DFT results

Task: estimate the PBEsol result for a sheet of CuO (-1.2% uniaxial strain in its plane, at right angles to a shortest lattice vector) (remark: doubtful).
Answer: total energy per atom referenced to zero strain 1.181 meV/atom